Simulation summary

Crystal & Space group & System & Functional & Remark & Result \\
\hline
VWTa$_{2}$S$_{8}$ & P$\bar{6}$m2 & substitutional Br on the S site (site 4 of 4), substitution level 1/24 & rVV10 & - & mean density of states in a window of roughly ±0.4 eV centred on E$_{F}$ 0.526 states/eV per atom; spin polarisation near the Fermi level -9.64 %; maximum local spin moment 0.872 μ_B \\
HfLa$_{4}$As$_{5}$ & I4 & substitutional Sn on the As site (next to 2 Hf and 4 La), substitution level 1/15 & OFR2 & doubtful: it includes the strain energy of another functional's geometry & ΔE$_{sub}$ 2.0 eV \\